Calculated properties

Formula & Symmetry & System & Functional & Remark & Defect formation enthalpy ΔH$_f$ [eV] & expt. \\
\hline
monoclinic Ge1 O4 Si1 & C2 & neutral V$_{\mathrm{Si}}$ defect, 36-atom cell, μ$_i$ = μ$_i$(pure element) & SevenNet-l3i5 (machine-learned potential) & - & 14.3 & - \\
hexagonal Se4 Ti3 & P6$_3$/m & neutral V$_{\mathrm{Se}}$ defect (6-fold site), supercell of 28 atoms, under titanium-rich conditions & WC & doubtful: it includes the strain energy of another functional's geometry & 1.6 & - \\
B4 magnesium oxide & - & neutral Mg$_{\mathrm{i}}$ defect, supercell of 36 atoms, under magnesium-rich conditions & GGA-PBEsol & - & 4.6 & - \\
monoclinic Bi1 Sb3 Se2 Te4 & Cm & neutral Sb$_{\mathrm{Te}}$ defect (site 1 of 4), 30-atom cell, μ$_i$ = μ$_i$(pure element) & revPBE+D3(BJ) & doubtful: it includes the strain energy of another functional's geometry & 1.0 & - \\
monoclinic Cd5 S3 Se2 & Cm & neutral V$_{\mathrm{Cd}}$ defect (site 1 of 5), 30-atom cell, μ$_i$ = μ$_i$(pure element) & GGA-PBE & doubtful & 3.8 & - \\
rhombohedral C2 Hf1 Zr1 & R$\bar{3}$m & neutral V$_{\mathrm{Hf}}$ defect, 32-atom cell, μ$_i$ = μ$_i$(pure element) & GGA-PBEsol & - & 10.0 & - \\
α-titanium & - & neutral V$_{\mathrm{Ti}}$ defect, 36-atom cell, μ$_i$ = μ$_i$(pure element) & r²SCAN & - & 2.3 & Ti (P63/mmc): vacancy formation energy = 1.27 eV \\
monoclinic As2 Ga3 In1 P2 & Pm & neutral In$_{\mathrm{Ga}}$ defect (site 2 of 6), 32-atom cell, μ$_i$ = μ$_i$(pure element) & GGA-PBEsol & - & 0.4 & - \\